Within DFT-PBEsol, Ta1 Te4 W1 in Pmn2₁, no. 31 is found to have a volumetric mass density of 9.668 g/cm3, a mean NN distance of 2.750 Å, a lattice constant a of 3.494 Å, a b-axis lattice constant of 6.438 Å, a unit-cell edge length c of 13.37 Å and an average bond length from Ta to its 8 closest atoms of 2.821 Å. KScHfSnO6 in Pm was studied in PW91, where its electron effective mass equals 0.46 m_0. Within DFT-PBE, a neutral silver monovacancy (10-fold site) in Ag4 Ba1 Sb2 in R3̄m, no. 166 (28-atom cell) is found to have a density of states N(E) averaged over approximately E_F ± 0.4 eV of 0.190 states/eV per atom. Neutral antisite tellurium on the selenium sublattice (next to 6 Sb) in Sb1 Sc1 Se2 Te1 in R3m, no. 160 (30-atom cell, from the pure elements) was studied in MACE-MPA-0 (machine-learned potential) (remark: doubtful: it includes the strain energy of another functional's geometry), where its ΔE_f equals 0.59 eV.